Crystal  Symmetry  Method  Remark  Hole effective mass (harmonic mean over directions) [m_0]
HfGe2Si3N8  Pm  r2SCAN  doubtful  1.421